Simulation summary

- monoclinic HfO2 [P2_1/c, No. 14], complex of Lu at the Hf position and Lu at the Hf position, total spin moment of 0 μB in the 0 charge state and 1 μB in the -1 charge state, with a metastable structure in the -1 charge state: DFT-r2SCAN (remark: one charge is never the lowest (negative U)) mass-weighted structural difference ΔQ = (Σ m_i ΔR_i²)^½ between charge states 0 and -1 7.74 amu^½ Å, ΔR_max between charge states 0 and -1 1.46 Å
- GaAs, C interstitial, total spin moment of 1 μB in the +1 charge state and 2 μB in the 0 charge state, with a metastable structure in the +1 charge state: DFT-r2SCAN (remark: the spin is unsure) mass-weighted structural difference ΔQ = (Σ m_i ΔR_i²)^½ between charge states +1 and 0 1.46 amu^½ Å, ΔR_max between charge states +1 and 0 0.05 Å
- 4H-SiC, Ru interstitial, total spin moment of 1 μB in the +1 charge state and 0 μB in the 0 charge state, with a metastable structure in the 0 charge state: DFT-HSE06 (remark: one charge is never the lowest (negative U)) mass-weighted structural difference ΔQ = (Σ m_i ΔR_i²)^½ between charge states +1 and 0 3.46 amu^½ Å, ΔR_max between charge states +1 and 0 0.29 Å
- near-interface V_As in a pseudomorphic In0.5Al0.5As/In0.5Ga0.5As(001) heterostructure, in the In0.5Ga0.5As, 3.7 Å away from interface 1, site bonded to 2 gallium and 2 indium atoms: DFT-HSE06 (remark: one site in one model; one charge is only metastable; this method missed its lab check; includes rebonding) mass-weighted atomic displacement on charge capture or emission, ΔQ (+3/+1) 18.1 amu^½ Å